DFT results

BeHg2BiF7 (space group P1) | HSE | static dielectric constant: 21.9
RbBO2 (space group Fd-3m) | GGA-PBEsol | static dielectric constant: 13.7